DFT results

At the PBEsol level, an isolated sheet of Zr₃Cl₄F₂ (+1.5% in-plane uniaxial strain perpendicular to the shortest lattice vector, other dimensions fixed) shows an ionization potential (IP) of 4.0 eV. At the PET-MAD-S 1.6 (machine-learned potential) level, hexagonal GaGe (P6₃/mmc) shows a mean atomic volume of 20 Å³/atom.